Calculated properties

the cerium ytterbium lutetium oxide CeYb3LuO5 in R3m was studied in r²SCAN+U, where its ΔEf equals -3.19 eV/atom.
Within r²SCAN, BaCu2ZrS4 in Pc is found to have a ΔEf of -1.32 eV/atom.